First-principles data

* Cu3 In1 O2 in #166, neutral missing oxygen atom, 24 atoms/cell: PBEsol (remark: doubtful: the average over energy may be far from the value at the Fermi level itself, and can even change the other way) near-Fermi-level density of states (DOS, window half-width ≈ 0.4 eV) 0.121 states/eV per atom
* CsBiRe2O8 in P-3m1: r2SCAN crystallographic density Dx 5.317 g/cc, avg. NN distance rNN 1.941 Å, unit-cell parameter a 5.914 Å, c 8.685 Å, mean bond length at the Re site for 4-fold coordination 1.775 Å
* ordered In0.5Sc0.25Al0.25N in #10: revPBE mh* (harmonic average over directions) 0.469 m_0
* HfPtS2Te2 in Pm: rev-vdW-DF2 unit-cell parameter a 6.188 Å, unit-cell parameter b 3.761 Å, c 6.190 Å
* Al1 As1 Ga2 P2 in #156: PBE0@PBE theoretical width of the largest electronic gap close to EF 2.798 eV, theoretical occupied-unoccupied gap 2.798 eV
* Co2 Zr1 in #227: RPBE near-Fermi-level density of states (DOS, window half-width ≈ 0.4 eV) 1.244 states/eV per atom
* Al2InGa3Sb6 in Cm, neutral Sb-on-Ga antisite (site 2 of 2), 36-atom cell, from the pure elements: r2SCAN formation energy 1.90 eV
* Mo4 W3 in #160, chromium substitutional on tungsten (next to 4 Mo and 4 W), substituted fraction x = 1/12: rVV10 near-Fermi-level density of states (DOS, window half-width ≈ 0.4 eV) 0.581 states/eV per atom
* hafnium(IV) chloride in #13: LDA (remark: doubtful: it includes the strain energy of another functional's geometry) E_f -2.04 eV/atom; vs experimental value: formation enthalpy -237 kcal/mol, or -2.06 eV/atom (298 K)
* Sc4InN5 in C2/m, C substituting for N (next to 2 In and 4 Sc), 1 in 15: LDA (remark: doubtful: it includes the strain energy of another functional's geometry) substitutional energy 4.67 eV
* O6 Ru1 Sr2 Ti1 in #123, neutral missing oxygen atom (next to 2 Ti), vs. pure elements, 30 atoms/cell: PBE formation energy 3.49 eV
* LaNi2P2 in I4/mmm, Zn substituting for Ni, 1 in 10: revPBE near-Fermi-level density of states (DOS, window half-width ≈ 0.4 eV) 0.593 states/eV per atom
* Li2 N2 Sn1 in #164, (11-20) slab, t_film = 9.8 Å: HSE06 E_vac − E_VBM 5.11 eV
* ordered Zr0.25Ti0.75N in #65: LDA near-Fermi-level density of states (DOS, window half-width ≈ 0.4 eV) 0.415 states/eV per atom
* Ag1 Ca2 Si1, (010)-oriented slab, ~8 Å thick, indexed on the ordered crystal's axes, outermost Ag replaced by Hg: PBE vacuum work function 2.97 eV
* orthorhombic ZnGeN2 in Pna21, (100) surface, 11.0 Å film: MACE-MPA-0 (machine-learned potential) γ_surf 1.51 J/m²
* wurtzite MgTe in P63mc, neutral Mg vacancy, 36-atom cell: PBE mean outward NN displacement Δr around the defect -0.061 Å, maximum host-atom displacement 0.131 Å
* anhydrous lithium hydroxide, nanosheet: r2SCAN unit-cell parameter a 3.528 Å, thickness d from the bottommost to the topmost atom 3.590 Å
* Mg1 S3 Zn2 in #9, (010) slab, t_film = 5.7 Å: PBEsol (remark: doubtful: it includes the strain energy of another functional's geometry) γ_surf 0.70 J/m²
* ordered W0.5Mo0.5O3 in #38: rev-vdW-DF2 unit-cell parameter a 3.763 Å, unit-cell parameter b 3.778 Å, c 14.32 Å, crystallographic density Dx 6.128 g/cc, avg. NN distance rNN 1.812 Å, average spacing between neighboring layers 7.162 Å
* molybdenum mononitride in #194: PW91 near-Fermi-level density of states (DOS, window half-width ≈ 0.4 eV) 0.405 states/eV per atom
* Cs2NaInCl6 in Fm-3m, (110) surface, 14.8 Å film: r2SCAN CBM depth below vacuum 3.67 eV
* Cs2 Cu1 Nb1 Se4 in #70: PBEsol theoretical minimum direct band gap 2.036 eV
* Cl6 Ga1 Li1 Pd1 in #163, cobalt substitutional on gallium, substituted fraction x = 1/4: MACE-MPA-0 (machine-learned potential) substitutional energy 1.84 eV
* rubidium hexabromoantimonate(IV) in #225, (111) slab, t_film = 6.1 Å: PBEsol avg. NN distance rNN 2.867 Å, film thickness t from the outermost nuclear positions 3.058 Å, minimum nearest-neighbour distance 2.689 Å
* zinc silicon nitride in #156, neutral missing nitrogen atom (next to 1 Si), vs. pure elements, 36 atoms/cell: PBE formation energy 1.52 eV
* Al6 Lu1 Th1 in #187: PBEsol compression modulus 85 GPa
* chalcopyrite CuInS2 in I-42d: PBEsol unit-cell parameter a 5.488 Å, c 11.06 Å; vs experimental value: a = 5.528, c = 11.08 Å (chalcopyrite, 298 K)
* Bi3 Cl1 O4 P1 Sb1 in #1: PBE unit-cell parameter a 3.854 Å, unit-cell parameter b 6.628 Å, c 8.028 Å, crystallographic density Dx 7.614 g/cc, avg. NN distance rNN 2.344 Å, mean bond length at the P site for 4-fold coordination 2.892 Å
* RuRhAl2 in P4/mmm: PBE near-Fermi-level density of states (DOS, window half-width ≈ 0.2 eV) 0.457 states/eV per atom, shear modulus (VRH average) 111.0 GPa, Young's modulus (Voigt–Reuss–Hill average) 280.8 GPa, elastic stiffness coefficient c11 333.1 GPa, elastic stiffness coefficient c12 133.8 GPa, elastic stiffness coefficient c13 128.3 GPa
* ordered Hf0.5Zr2.5N4 in #82: PBEsol highest Γ-point phonon frequency of the simulation cell 769.1 cm⁻¹, Hf3N4–Zr3N4 mixing energy (I-43d endmembers as reference) 0.282 meV per atom
* Cd4Se3S in P-43m: PBEsol V/N 27.3 Å3/atom